DFT results

* cubic diamond (C), N(C), spin-polarized, total moment 1 μB at charge state 0 and 0 μB at charge state -1: DD-r2SCAN (remark: such values missed their lab check) vertical transition energy for radiative electron capture, initial charge state 0 0.45 eV, vertical photoionisation energy for electron release from charge state -1 1.10 eV, vertical emission energy for radiative capture of a hole by the defect in charge state -1 4.49 eV, vertical photoionization energy for hole emission from charge state 0 5.14 eV
* a single Ta adatom at a B step (with a triangular microfacet) of Re(0001): DFT (PBEsol) relative energy of the lower-edge step site (terrace = 0) -1.059 eV
* an extra Ta atom in amorphous Si2N2O, charge 0, mean over cells' lowest sites: r2SCAN meta-GGA (remark: this method missed its lab check; a learned potential made the glass; the guest binds to a flaw of the glass in some cells) d_min(Ta–X), X = any neighbouring atom 2.00 Å
* In_Hf near the a-HfO2/a-InGaZn4O7 interface, interface 2, 0.6 Å into amorphous HfO2, O coordination 7, Fermi energy at the top of the a-InGaZn4O7 valence band, referenced to tetragonal In and hcp Hf: HSE06 hybrid DFT (remark: one site in one model; not converged with the cell's size; a hybrid's energy for a metal is a doubtful reference; not checked against measurements) formation energy (q = +1) 6.02 eV, formation energy (q = 0) 8.02 eV, formation energy (q = -1) 9.01 eV
* monoclinic HfO2, C(O)–Vac(O) pair, at O sites with 4 Hf neighbors (average 2.20 Å) and 3 Hf neighbors (average 2.08 Å), spin moment 0 μB in the +2 charge state and 1 μB in the +1 charge state, with the +1 charge state in a metastable structure: DD-r2SCAN (remark: it has rearranged away from the named sites; one charge is never the lowest (negative U); such values missed their lab check) vertical transition energy for radiative electron capture, initial charge state +2 0.47 eV, vertical photoionisation energy for electron release from charge state +1 3.11 eV
* Al2SbAs (space group P-4m2, tetragonal), Fe(i), atomically ordered alloy: HSE06 hybrid DFT (remark: this charge state isn't settled) d_min(Fe–Al), q = +1 2.66 Å
* a-SiO2 surface at a coverage of 4.1 OH/nm², band of the O-H stretch of OH bonded to Si (one mode per cell) at the reacting site before the step (O)2Hf(NEtMe)2* + H2O → (O)2Hf(NEtMe)(OH)* + HNEtMe (earlier: Hf(NEtMe)4 binds at O-H and loses NEtMe as HNEtMe, then the grafted group loses NEtMe as HNEtMe to another O-H), cell covering 1.5 square nanometres: rev-vdW-DF2 (remark: one small patch, and a learned potential made the glass) average interatomic distance in the bonds that stretch 0.972 Å
* •Ga≡N3 defect near the interface of SiO2 on polar-face Al0.25Ga0.75N, 0.6 Å into the Al0.25Ga0.75N from interface 1, the metal face, (0001), of Al0.25Ga0.75N against SiO2, total charge 0, reaction: among the atoms of Ga• + HF, a step that breaks F-H and forms Al-F and O-H: r2SCAN meta-GGA (remark: one path at one site in one model; an end point may not be fully relaxed; the path dips below its end; not checked against measurements) FS energy referenced to the separated reactants, neutral dangling bond and gas-phase HF -1.71 eV
* WN (space group Pm-3m, cubic), Bi(i) diffusion: optB86b-vdW on r2SCAN geometries (remark: not checked against measurements; a lower path may be missing) 3D migration barrier 4.21 eV, solution energy at the highest saddle point, relative to bulk Bi 10.90 eV, direct interstitial hopping barrier (no intermediate substitutional configuration) 4.28 eV
* 3C-SiC (space group F-43m, cubic), Ga(Si), 3C polytype, charge 0, spin 1/2, about C3v symmetry, nucleus: C with 3 Si at 1.85 to 1.87 Å and 1 Ga at 1.98 Å, 3.29 Å from the atom with the most spin, mean of 3 alike: PBEsol on HSE06 geometries isotropic HFCC for ¹³C 1.62 MHz, dipolar part of the ¹³C hyperfine interaction, (A∥ − A_iso)/2 4.13 MHz, spin density integrated over the atom's Voronoi cell 0.038 electrons
* single Zn atom on suspended single-layer 1T-TiS2 with one V_S in the top face: r2SCAN+rVV10 (remark: this method missed its lab check) adsorption energy at the most stable site, relative to the isolated atom (positive = bound) 1.11 eV, relative energy of the permeation transition state (reference: isolated atom) 0.44 eV, most favourable site energy per Zn atom relative to bulk Zn 0.58 eV, energy change on moving one Zn atom from the bulk to the transition state for crossing the sheet 2.13 eV, energy change from an adatom on the pristine sheet to the most stable site 0.03 eV, energy of the penetration transition state referenced to the adatom on the pristine sheet 1.58 eV
* gas-phase dissociative electron attachment e⁻ + Sc(NH2)(OiPr)2 → Sc(NH2)(OiPr)⁻ + OiPr: ωB97M-V//ωB97X-D3(BJ) (remark: not checked against measurements) thermochemical threshold E_th(0 K) 4.40 eV
* short-circuited Mo(110)/Hf0.5Zr0.5O2(001)/Mo(110) capacitor with a polar Pca2_1 film, 8-cation-plane ordered-alloy film, bcc Mo electrodes strained to the film's in-plane lattice, abrupt monodomain model, P referenced to cubic fluorite, top electrode's interfacial plane replaced by Nb, polarization directed toward the top interface: r2SCAN+rVV10 (remark: not checked against measurements) internal electric field along the film normal (positive along the polarization) -2.1 MV/cm
* ZB GaAs, Ga(As)–Si(As) pair, q = 0, S = 1/2, approximately C1 symmetry: r2SCAN on HSE06 geometries (remark: sensitive to the k-mesh) combined contribution of all arsenic atoms to the net spin magnetisation 0.45 electrons, combined contribution of all gallium atoms to the net spin magnetisation 0.54 electrons, combined contribution of all silicon atoms to the net spin magnetisation 0.01 electrons
* HfO2/SiO2 on Si0.5Ge0.5(001) strained to Si, Si atom (bonded to 1 O at 1.68 Å, 2 Si at 2.39 to 2.48 Å and 1 Ge at 2.47 Å; 1.3 Å from the defect's centre; 0.3 Å into the Si0.5Ge0.5 from the Si0.5Ge0.5/SiO2 interface at the channel's upper face) at an O vacancy (charge 0; 0.1 Å into the amorphous SiO2 from the Si0.5Ge0.5/SiO2 interface at the channel's upper face) in a stack: PBEsol ΔSCF on HSE06 geometries (remark: atoms' shifts narrowly missed their lab check; one small model of the interface; the alloy is an ordered stand-in; the frozen core made Si's shifts 12% too large in test molecules) Si 2p core-level shift relative to the mean binding energy inside defect-free Si0.5Ge0.5 1.13 eV, initial-state (IS) core-level shift ΔE_IS of Si 2p, with the mean binding energy inside the defect-free Si0.5Ge0.5 taken as zero 0.91 eV, screening contribution to the Si 2p core-level shift, referenced to the average inside the Si0.5Ge0.5 without the defect 0.22 eV
* clean Si(100)-p(2×2) with buckled dimers, band of the N-C stretch of CH2 bonded to C and N (mixed with the C-C stretch of CH3 bonded to C; the lower in wavenumber of 2 such; 2 modes per cell) at the reacting site after the step Hf(NEtMe)4 → Hf(NEtMe)3* + NEtMe*, cell covering 1.2 square nanometres: DFT (PBEsol) (remark: not checked against measurements; the product may have lower forms; rough, from few k-points) integrated IR absorption intensity per cell, summed over both in-plane polarisations 99 km/mol
* second transition state in the aqueous oxidation of the Si-Si bond of SiH(SiH3)(OH)-SiH3 (a cluster model of silicon) by H2O2 with NH3, 3 further explicit waters, etchant at 1 mol/L, its parts already together, multistep oxidation; at this point: Si-O forms, Si-Si breaks, O-O breaks and H transfer: B3LYP-D4/C-PCM Si–Si_LG distance (LG: leaving group) 2.476 Å, magnitude of the unstable-mode frequency 276 1/cm
* gas-phase reaction of Pt(CH3)2(CO)2 with CH3OH giving the oxidative-addition product PtH(CH3O)(CH3)2(CO)2: ωB97M-V//ωB97X-D3(BJ) (remark: this method missed its lab check on activation energies) activation enthalpy ΔH‡ at 298 K for the singlet pathway from isolated reactants 280.8 kJ/mol
* a shorted capacitor of polar (Pca21) ZrO2 (001) between Ti-ended TiN(111) electrodes, 8 cation planes thick, rock-salt TiN strained to fit the film, abrupt single-domain model, polarization counted from cubic fluorite, with 1 O removed for each outermost cation at its top interface, polarized toward the top interface: RPBE on r2SCAN+rVV10 geometries (remark: not checked against measurements; the film became distorted at an interface; includes any change in the interface's reconstruction) uncorrected ΔE_red (stoichiometric → reduced interface, vs. O2 at 0 K) 4.61 eV per O removed
* β-Si3N4(0001) (OH: 6.0 nm⁻², NH: 6.0 nm⁻²), etch step (*N)2Si(OH)2 + H2O(g) → (*N)Si(OH)3 + *NH (H2O breaking the Si-N back bond; once the site has reacted with 1 H2O; the site also has a dative bond to *NH2), computational cell spanning 1.50 nm² in the surface plane: r2SCAN+rVV10 (remark: the surface is metastable, as it has a lower form; so low a frequency is only rough) lower bound on the wavenumber of the unstable (imaginary) mode at the TS 169 1/cm
* reaction Al(N(CH3)3)* → Al* + N(CH3)3* on Rh(111) precovered with 9.9 AlCl per nm², 1.01 nm² of surface per periodic cell: rev-vdW-DF2 (remark: the saddle has no imaginary mode on a rigid slab; the surface itself rearranges; the layer rearranges into a higher form than its reference, and a lower one may exist) ZPE correction to E_a,fwd -0.06 eV
* (Zn, Hf)-codoped w-Al0.75Sc0.25N with Zn on 8.33% and Hf on 8.33% of cation sites, stress-free, single Al28Sc12Hf4Zn4N48 special quasirandom structure, collective polarization reversal through the hexagonal-BN-like intermediate: HSE06 on r2SCAN+rVV10 geometries (remark: not checked against measurements) switching barrier E_b 75.9 meV per formula unit
* sphalerite (ZnS), Vac(Zn), spin-polarized, total moment 1 μB at charge state -1 and 0 μB at charge state -2: HSE06 hybrid DFT (remark: one charge is never the lowest (negative U)) transition level ε(1-/2-) measured from the VBM 0.87 eV, transition level ε(1-/2-) measured down from the CBM 2.51 eV
* RuSi (space group Pm-3m), K migration by the vacancy mechanism, on Si's site, paired with a vacancy of Si, rich limits set by the pure elements or spontaneous vacancies, ignoring other compounds: PBEsol on r2SCAN geometries (remark: the same calculation in r2SCAN missed its lab check; may not be converged with the cell's size; diffusion in real samples may be far faster) Ru-rich activation energy for diffusion via equilibrium vacancies 2.17 eV, Si-rich activation energy for diffusion via equilibrium vacancies 3.09 eV